DFT results

## the gas-phase dissociative ionization e⁻ + AlH(OiPr) → AlH + OiPr⁺ (rearranged) + 2 e⁻
CCSD(T)//ωB97X-D3(BJ) results
remark: not checked against measurements
thermodynamic threshold energy at 0 K: 9.19 eV

## H-transfer step from adsorbed CH2CHC to the Mo(110) surface, CH2CHC* → CHCHC* + H*
harmonic transition-state theory on rev-vdW-DF2 results
remark: this method missed its lab check on barriers
log10(k1/s⁻¹), forward step, T = 200 °C: 9.8
log10(k1/s⁻¹), forward step, T = 300 °C: 10.4
log10(k1/s⁻¹), forward step, T = 400 °C: 10.9
log10 of the reverse rate constant in s⁻¹ at 300 °C, per site at unit coverages: 5.0

## rutile germanium(IV) oxide (#136), Ge-site vacancy complexed with a Si dopant on a Ge site, in its lowest form at each charge
hybrid DFT (HSE06) results
remark: the supercell may bias an open shell's anisotropy; not checked against measurements
change in charged-state formation energy at EF = VBM, q = -3, hydrostatic ΔV/V = -1.5%: 83 meV
change in charged-state formation energy at EF = VBM, q = -3, hydrostatic ΔV/V = +1.5%: -101 meV
formation energy at -2% (001) biaxial strain relative to the unstrained crystal, charge state -3, Fermi level at the valence band maximum: 322 meV
formation energy at +2% (001) biaxial strain relative to the unstrained crystal, charge state -3, Fermi level at the valence band maximum: -396 meV
formation enthalpy change of the defect in charge state -3 with uniaxial loading along [100] to -1% strain, preferred orientation, Fermi energy at the valence-band edge: 56 meV
formation enthalpy change of the defect in charge state -3 with uniaxial loading along [100] to +1% strain, preferred orientation, Fermi energy at the valence-band edge: -43 meV

## a-HfO2 (6.7 OH/nm²), reaction [C4H10O3Si]H* + HfCp(NMe2)3 → [C4H10O3Si]Hf(C5H5)(NMe2)2* + HNMe2 (HfCp(NMe2)3 = (cyclopentadienyl)tris(dimethylamido)hafnium) at a full inhibitor layer of butyltrihydroxysilane (bound by Si(nBu)(OH)3 + OH* → SiC4H11O3* + H2O; 4.2 per nm²), less one molecule per cell,, 1.19 nm² cell, gas at 10 Pa
transition-state theory on r²SCAN+rVV10 results
remark: not checked against measurements; an unconfirmed saddle; one patch of a glass that a learned potential made; the reference layer relaxed to a lower form; with estimated vibrations
Arrhenius activation energy of the surface reaction starting from the adsorbed state at 250 °C: 0.14 eV
log10 of the first-order pre-exponential factor for reaction of the adsorbed species in s⁻¹ at 250 °C: 11.0
log10 of the rate constant from the adsorbed state in s⁻¹ at 250 °C: 9.6
log10 of the reverse rate constant in s⁻¹ at 250 °C: 8.4
log10 of the reactive sticking coefficient at 250 °C: -1.6

## single Cu adatom at an A step (with a square microfacet) of Rh(111)
DFT-PBEsol results
nearest-neighbor Rh distance at the step foot: 2.48 angstrom
Bader charge at the foot of the step: 0.16 e
magnitude of the Hirshfeld-partitioned spin moment at the step foot: 0.00 Bohr magnetons

## ZB gallium monoarsenide, interstitial H atom complexed with an interstitial H atom, charge 0, atom: As with 4 Ga at 2.45 to 2.48 Å, 2.8 Å from the defect
PBEsol ΔSCF on r²SCAN geometries results
remark: such values missed their lab check; one k-point can split like atoms by about 0.3 eV
As 3d core-electron binding energy shift (ΔCEBE) relative to the pristine lattice: -0.04 eV

## amorphous solid Pd2Si, melt-quenched, atoms at rest
r²SCAN + Kubo-Greenwood on PBEsol geometries results
remark: this method missed its lab check on glasses; a learned potential made the glass
ρ_res: 155 uOhm cm

## Lu-doped wurtzite GaN with Lu on 16.7% of cation sites, (0001) film at -3% biaxial strain, one quasi-random Ga40Lu8N48 cell, lowest unconstrained path found for polarization reversal in 48 formula units
r²SCAN+rVV10 results
remark: not checked against measurements
ferroelectric switching barrier: 111.8 meV per formula unit

## alpha-quartz SiO2 (P3221), Ga on Si's site next to interstitial H, charge +1, spin 1/2, about C1 symmetry, nucleus: O with 1 Si at 1.60 Å and 1 Ga at 1.74 Å, 3.01 Å from the atom with the most spin
hybrid DFT (HSE06) results
remark: HSE06, which gave the structure, may spread the hole too far
a_iso(¹⁷O): -0.37 MHz
¹⁷O anisotropic hfi parameter (A∥ − a)/2: -8.63 MHz
electric quadrupole interaction constant eQV_zz/h of O-17: -5.66 MHz
η: 0.52
integrated spin magnetization in the atom's Voronoi volume: 0.048 electrons
l = 0 projected spin population in the atom's PAW sphere: 0.001 electrons

## SiCl* on Co/Si-terminated CoSi2(110), 1.21 nm² cell
optB88-vdW//rev-vdW-DF2 results
remark: not checked against measurements; the surface itself rearranges; at best metastable in rev-vdW-DF2; a forced packing, past saturation
Ē_f per adsorbate (θ = 10.7 nm⁻², zero of energy: SiH4(g), HCl(g), H2(g)): -1.00 eV

## H2PO4⁻-mediated Si–N bond breaking in the SiF3-NHSiH3 cluster model of silicon nitride in water, 3 further explicit waters, etchant at 1 mol/L, associative path
ωB97M-V/SMD//B3LYP-D4 results
remark: this method missed its lab check
relative free energy ΔG of the adduct INT3 at 25 °C with the separated reactants as reference: -48.8 kJ mol⁻¹
TS4 Gibbs energy ΔG referenced to the separate reactants at 25 °C (Si–N bond rupture): -14.0 kJ mol⁻¹
ΔG(separated reactants → product complex) at 25 °C: -51.4 kJ mol⁻¹

## SiH2Cl* → SiH2* + Cl* on the Si/Ti-terminated C54-TiSi2(131) surface (lattice parameters a < b < c)
rev-vdW-DF2 results
remark: this method missed its lab check
activation energy (Ea) relative to the adsorbed reactant state: 0.06 eV

## bixbyite yttrium sesquioxide, N dopant on an O site, charge +2, spin 1/2, about C1 symmetry, nucleus: O with 4 Y at 2.19 to 2.35 Å, 4.61 Å from the atom with the most spin
PBEsol on HSE06 geometries results
a_iso(¹⁷O): -2.34 MHz
¹⁷O anisotropic hfi parameter (A∥ − a)/2: -1.89 MHz
electric quadrupole interaction constant eQV_zz/h of O-17: -0.86 MHz
integrated spin magnetization in the atom's Voronoi volume: 0.012 electrons

## Heusler Ni2ScAl, r2SCAN structure
HSE06 + Boltzmann transport with a constant mean free path results
remark: not checked against measurements
three-axis average of the transverse orbital MR at a field-mean free path product of 100 T nm: 0.77 %
three-axis average of the transverse orbital MR at a field-mean free path product of 1000 T nm: 24 %
orbital Δρ/ρ (B ∥ I, three-axis average, Bℓ = 100 T nm): 0.22 %
orbital Δρ/ρ (B ∥ I, three-axis average, Bℓ = 1000 T nm): 5.7 %

## gas-phase dissociative ionization e⁻ + i-Si4H10 → Si(SiH3)3⁺ + H + 2 e⁻
PBE0-D3(BJ)//ωB97X-D3(BJ) results
remark: not checked against measurements
thermodynamic threshold energy at 0 K: 10.69 eV

## reaction Cu(hfac)(vtms)(g) + 3 [Al(CH3)2Cl]2(g) → CuAl2(s) + Al(hfac)(CH3)2(g) + 3 Al(CH3)Cl2(g) + vtms(g) + 7/3 CH3CCH(g) + 35/6 H2(g), hfac: hexafluoroacetylacetonate, vtms: vinyltrimethylsilane, SiC5H12
rev-vdW-DF2 results
remark: this method missed its lab check, putting depositions too far uphill
electronic energy change of the reaction, ΔE: 8.54 eV
free energy change of the reaction at 200 °C, 1 bar of each gas: 1.52 eV
free energy change of the reaction at 300 °C, 1 bar of each gas: 0.31 eV
free energy change of the reaction at 400 °C, 1 bar of each gas: -0.90 eV